{"compound": "elementary step MoCl₅* → MoCl₄* + Cl* on Si-covered Mo(110) with 10.7 preadsorbed Si atoms per nm²", "system": "1.12 nm² cell", "method": "rev-vdW-DF2", "remark": "this method missed its lab check on clean surfaces' barriers; no saddle, as the path falls straight to the products", "maximum energy along the proposed reaction path, relative to the gas-phase reactant [eV]": -2.56}